Simulation summary

According to r2SCAN, Na_i in α-quartz SiO2 in P3_221 (net spin 1 μB at charge 0 and 0 μB at charge -1, in a metastable form at charge -1) (remark: one charge is never the lowest (negative U); one vibration describes it poorly; such values missed their lab check) has a S (q = 0, from the q = -1 geometry) of 93, an effective phonon energy ħΩ in charge state 0, along the 0/-1 configuration coordinate of 34 meV, an effective phonon energy ħΩ in charge state -1, along the 0/-1 configuration coordinate of 48 meV and a photoluminescence linewidth at 0 K for recombination of a valence-band hole with the defect in charge state -1 of 0.61 eV.